Computed values

CoNiSi4 (space group C2/m, monoclinic), biaxially strained by -1.6% in the (001) plane | PBEsol | density of states within about 0.4 eV of the Fermi level: 0.175 states/eV per atom | energy relative to the unstrained cell: 5.768 meV/atom | mean in-plane stress, positive in tension: -4.690 GPa
Al2C4Ti3W3 (space group P-3m1, trigonal), biaxially strained by -1.5% in the (10-10) plane | PBE | density of states within about 0.4 eV of the Fermi level: 0.346 states/eV per atom | energy relative to the unstrained cell: 7.543 meV/atom | mean in-plane stress, positive in tension: -6.739 GPa
Mn2IrPd (space group C2/m) | PW91 | density of states within about 0.4 eV of the Fermi level: 0.896 states/eV per atom | largest spin moment on one atom: 3.421 μB
Hf2Ti2AlN3 (space group P-3m1), +0.75% biaxial strain in the (0001) plane | PW91 | density of states within about 0.4 eV of the Fermi level: 0.304 states/eV per atom
HfN4TaZr2 (space group P3m1, trigonal), (0001) plane strained biaxially by -1.5%, remaining dimensions unchanged | PBEsol | density of states within about 0.4 eV of the Fermi level: 0.317 states/eV per atom
As2HfP2Zr (space group Pm, monoclinic) | PBE | density of states within about 0.4 eV of the Fermi level: 0.172 states/eV per atom
Cu3O12Si4 (space group Im-3, cubic) | r²SCAN+rVV10 | density of states within about 0.4 eV of the Fermi level: 0.239 states/eV per atom | spin polarisation near the Fermi level: 84.47 % | largest spin moment on one atom: 0.241 μB
C3TaWZr (space group P-3m1, trigonal), uniaxial [1-100] strain of -1.6% | PBEsol | density of states within about 0.4 eV of the Fermi level: 0.323 states/eV per atom | energy relative to the unstrained cell: 4.226 meV/atom | uniaxial stress, positive in tension: -7.400 GPa
NiPdSi2 (space group Pm, monoclinic) | PBEsol | density of states within about 0.4 eV of the Fermi level: 0.287 states/eV per atom
C5Si7 (space group Cm, monoclinic) | PBEsol | density of states within about 0.4 eV of the Fermi level: 0.098 states/eV per atom
Ag2GaInTe4 (space group Ama2, orthorhombic) | r²SCAN+D4 | density of states within about 0.4 eV of the Fermi level: 0.129 states/eV per atom
Co7Ge6Zr4 (space group Im-3m, cubic), (111) plane strained biaxially by +3.6%, remaining dimensions unchanged | r2SCAN | density of states within about 0.4 eV of the Fermi level: 0.534 states/eV per atom
HfVSe4 (space group Pc) | r2SCAN | density of states within about 0.4 eV of the Fermi level: 0.382 states/eV per atom | spin polarisation near the Fermi level: 71.19 % | largest spin moment on one atom: 1.693 μB
MoReS2Te2 (space group Imm2), +2.4% biaxial strain in the (001) plane, other dimensions held | WC | density of states within about 0.4 eV of the Fermi level: 0.452 states/eV per atom
AlN3Ti2 (space group P6_3mc, hexagonal), with the lattice vectors of In2AlN3 | PBE | density of states within about 0.4 eV of the Fermi level: 0.594 states/eV per atom
delta3-MoN, biaxially strained by -2% in the (0001) plane | PBEsol | density of states within about 0.4 eV of the Fermi level: 0.428 states/eV per atom | energy relative to the unstrained cell: 17.57 meV/atom | mean in-plane stress, positive in tension: -13.82 GPa
N3W2Zr (space group Immm, orthorhombic) | PBEsol | density of states within about 0.4 eV of the Fermi level: 0.522 states/eV per atom
Hf3TiNb2N6 (space group C2/m), +1.5% uniaxial strain along [001] | PBEsol | density of states within about 0.4 eV of the Fermi level: 0.361 states/eV per atom
InLiO (space group C2/m) | PBE | density of states within about 0.4 eV of the Fermi level: 0.172 states/eV per atom
LaOs4Sb12 (space group Im-3, cubic), under 4 GPa pressure | r2SCAN (remark: doubtful) | density of states within about 0.4 eV of the Fermi level: 0.308 states/eV per atom
Fe (space group I4/mmm, tetragonal), biaxially strained by -2% in the (100) plane | PBEsol | density of states within about 0.4 eV of the Fermi level: 1.301 states/eV per atom | largest spin moment on one atom: 1.312 μB; vs experiment: unstrained Fe (γ (fcc), Fm-3m): ordered moment = 0.7 μB (for Fe, approximate, metastable γ-Fe at low temperature)
MoN3Nb2 (space group P-6m2, hexagonal), uniaxial [1-100] strain of +1.5% | r2SCAN | density of states within about 0.4 eV of the Fermi level: 0.355 states/eV per atom | energy relative to the unstrained cell: 3.781 meV/atom | uniaxial stress, positive in tension: 7.290 GPa
InAg3O2 (space group Cmme), at 8 GPa | LDA | density of states within about 0.4 eV of the Fermi level: 0.217 states/eV per atom
Hf2NbO8Ti (space group Cmm2, orthorhombic) | LDA (remark: doubtful) | density of states within about 0.4 eV of the Fermi level: 0.352 states/eV per atom | spin polarisation near the Fermi level: 35.98 %
NbSeTe (space group P3m1, trigonal) | LDA (remark: doubtful) | density of states within about 0.4 eV of the Fermi level: 0.807 states/eV per atom
Co2Si-type GeNi2 | vdW-DF-cx | density of states within about 0.4 eV of the Fermi level: 0.465 states/eV per atom
MoO12Re3 (space group P4/mmm, tetragonal) | MS2 (remark: doubtful) | density of states within about 0.4 eV of the Fermi level: 0.204 states/eV per atom
S3Se5Sn4 (space group P3m1, trigonal), with the lattice vectors of Mo4S3Se5 | LDA (remark: doubtful) | density of states within about 0.4 eV of the Fermi level: 0.625 states/eV per atom
Ni5AuZn6 (space group Pmmm), +1% uniaxial strain along [100] | r2SCAN | density of states within about 0.4 eV of the Fermi level: 0.320 states/eV per atom
Co4Hf4Si7 (space group I4/mmm, tetragonal), biaxially strained by -2% in the (001) plane | PBE | density of states within about 0.4 eV of the Fermi level: 0.470 states/eV per atom | energy relative to the unstrained cell: 16.10 meV/atom | mean in-plane stress, positive in tension: -9.395 GPa
Al2C4Nb3Ti3 (space group P-3m1, trigonal), (0001) plane strained biaxially by +3%, remaining dimensions unchanged | PBEsol | density of states within about 0.4 eV of the Fermi level: 0.336 states/eV per atom | energy relative to the unstrained cell: 29.45 meV/atom | mean in-plane stress, positive in tension: 11.54 GPa
Co3Te4 (space group Fd-3m, cubic), biaxially strained by +3% in the (001) plane | LDA (VWN) | density of states within about 0.4 eV of the Fermi level: 0.707 states/eV per atom | largest spin moment on one atom: 0.000 μB